Calculated properties

Within r²SCAN, Ga5Al3Sb4As4 (space group Amm2) is found to have a longest distance from Sb to its first shell of neighbours of 2.636 Å.

Within HSE, Ga$_5$P$_4$Sb (space group #44) is found to have a longest distance from Sb to its first shell of neighbours of 2.616 Å.

Within r²SCAN, GaAlAsSb (space group #25) ((001) biaxial strain, ε = -1.6%) is found to have a longest distance from Sb to its first shell of neighbours of 2.624 Å and a strain normal to the (001) plane of 1.408 %.

Within r²SCAN, Sc$_6$Bi$_2$SbS$_3$ (space group #12) (+1.6% uniaxial deformation along [010]) is found to have a longest distance from Sb to its first shell of neighbours of 2.919 Å and a mean transverse strain of -0.402 %.